Computed values

| crystal | space group | case | functional | remark | mean spacing of the layers [Å] |
|---|---|---|---|---|---|
| rhombohedral In$_3$Te$_4$ | R$\bar{3}$m | nanosheet, 2 ML | PBE+D3(BJ) | doubtful | 13.27 |
| Bi2SeS2 | Pm | - | PBE+D3(BJ) | - | 9.286 |
| monoclinic ZrHfSe$_2$Te$_2$ | P2/m | - | PBE+D3(BJ) | - | 6.410 |
| monoclinic ZrHf$_2$S$_6$ | C2/m | - | PBE+D3(BJ) | - | 5.752 |
| WMoS2Se2 | Pm | - | r2SCAN+D3(BJ) | - | 6.330 |
| monoclinic Pt$_3$CrSe$_8$ | P2/m | - | rev-vdW-DF2 | - | 5.109 |
| GeSSe | P21/m | - | PBE+D3(BJ) | - | 5.837 |
| monoclinic SnGeSb$_4$Se$_8$ | Cm | - | PBE+D3(BJ) | - | 12.94 |
| monoclinic Ta$_2$PdS$_2$Se$_4$ | Cm | - | PBE+D3(BJ) | - | 5.942 |
| monoclinic Bi$_2$Sb$_2$Te$_5$Se | Cm | - | PBE+D3(BJ) | - | 9.950 |
| monoclinic SnHfSe$_4$ | C2/m | - | PBE+D3(BJ) | - | 6.091 |
| W2CrMoO12 | Cm | - | rVV10 | - | 7.111 |
| monoclinic SnPbBr$_4$ | C2/m | - | rev-vdW-DF2 | - | 6.312 |
| GeBiSbTe4 | Cm | - | rev-vdW-DF2 | - | 13.88 |
| MgZnI4 | P2/m | - | r2SCAN+D3(BJ) | - | 6.848 |
| monoclinic SbGaSe$_2$Te | Cm | - | PBE+D3(BJ) | - | 9.303 |
| monoclinic PtTiSe$_3$Te | Cm | - | PBE+D3(BJ) | - | 5.967 |
| monoclinic TaBiS$_4$ | Cm | nanosheet, 2 ML | PBE+D3(BJ) | doubtful: the cells may differ in a second way, such as a distortion that only some of them made, so their differences needn't come from the stated change | 5.935 |
| monoclinic PtSnSe$_4$ | P2/m | - | PBE+D3(BJ) | - | 5.345 |
| monoclinic MoWS$_4$ | C2/m | - | PBE+D3(BJ) | - | 6.047 |
| monoclinic Hf$_2$PS$_2$Cl | Pm | - | PBE+D3(BJ) | - | 5.742 |
| monoclinic Sn$_3$TaSe$_8$ | C2/m | - | r2SCAN+D3(BJ) | - | 6.173 |
| monoclinic Bi$_2$Sb$_2$S$_3$Te$_3$ | C2/m | - | PBE+D3(BJ) | - | 9.786 |
| Mo3Se5Te | Cm | - | r2SCAN+D3(BJ) | - | 6.624 |
| monoclinic SnTiS$_4$ | C2/m | - | PBE+D3(BJ) | - | 5.567 |
| monoclinic MoNbS$_4$ | Cm | - | PBE+D3(BJ) | - | 5.834 |
| α-mercury(I) molybdate | C2/c | - | r2SCAN+rVV10 | - | 5.788 |
| monoclinic PdPtS$_4$ | P2/m | - | PBE+D3(BJ) | - | 4.553 |
| monoclinic Sn$_2$GeSSe$_5$ | Cm | - | r2SCAN+D3(BJ) | - | 6.174 |
| monoclinic Pt$_2$SSe$_3$ | P2/m | - | PBE+D3(BJ) | - | 9.596 |
| monoclinic WNbS$_4$ | Cm | - | rev-vdW-DF2 | - | 6.012 |
| monoclinic InTeI | P2$_1$/c | - | r2SCAN+D3(BJ) | - | 7.252 |